{"formula": "near-interfacial La atom occupying one Si site in a stack of SiO2 on the polar planes of 4H-SiC", "case": "interface 2: SiO2 on C-face 4H-SiC(000-1), depth in SiC: 0.9 Å, nearest neighbors of site: 4 C", "xc": "TASK", "remark": "one site in one model; includes a wider rearrangement of the stack; not converged with the cell's size; its depth differs with its charge", "Fermi level above the 4H-SiC VBM at which charge states -1 and -3 have equal formation energy [eV]": 1.45}